Simulation summary

| Compound | Space group | Theory | Result |
|---|---|---|---|
| Ti4Re3Ni | No. 123 | r2SCAN | density 11.47 g/cm³; energy above competing phases 18 meV/atom; cohesive energy 6.20 eV/atom; states at Fermi level 0.57 per eV per atom |
| RbRhBi3 | No. 11 | r2SCAN+rVV10 | density 8.33 g/cm³; energy above competing phases 41 meV/atom; cohesive energy 3.15 eV/atom; states at Fermi level 0.49 per eV per atom |
| Fe2P-type Pt2Ge | P-62m | r2SCAN | density 16.55 g/cm³; energy above competing phases 69 meV/atom; cohesive energy 5.44 eV/atom; states at Fermi level 0.19 per eV per atom |
| Ca3Pd2Ga2 | No. 57 | r2SCAN | density 4.97 g/cm³; energy above competing phases -20 meV/atom; cohesive energy 3.62 eV/atom; states at Fermi level 0.41 per eV per atom |
| HfZrIr2 | Cmcm | r2SCAN | density 15.05 g/cm³; energy above competing phases -12 meV/atom; cohesive energy 7.61 eV/atom; states at Fermi level 0.32 per eV per atom |
| CdZnGe2P4 | No. 82 | r2SCAN | density 4.38 g/cm³; energy above competing phases 12 meV/atom; cohesive energy 3.20 eV/atom |
| KInS2 | P63/mmc | r2SCAN+rVV10 | density 3.83 g/cm³; energy above competing phases 14 meV/atom; cohesive energy 3.57 eV/atom |
| sulvanite Cu3NbS4 | P-43m | r2SCAN | density 4.14 g/cm³; energy above competing phases -59 meV/atom; cohesive energy 4.46 eV/atom |